Task: estimate the vdW-DF-C09 result for TiSnSe4 (C2/m, monoclinic) (remark: doubtful: it includes the strain energy of another functional's geometry).
Answer: ΔEf -0.74 eV atom⁻¹